Task: estimate the DD-RSH-CAM result for Pb on As's site in monoclinic As2Se3 (space group P21/c) (on the 4e site with 3 Se neighbours at a mean 2.43 Å).
Answer: distance from the Pb atom to its nearest neighbour, Se (charge +1) 2.80 Å, displacement of the Pb atom from the lattice site (charge +1) 0.70 Å, distance from the Pb atom to its nearest neighbour, Se (charge -1) 2.76 Å and displacement of the Pb atom from the lattice site (charge -1) 0.41 Å